First-principles data

| Formula | Space group | Case | Functional | E_surf [J/m²] |
|---|---|---|---|---|
| V20PdSi4C7 | Cmm2 | (102) slab | r²SCAN | 2.60 |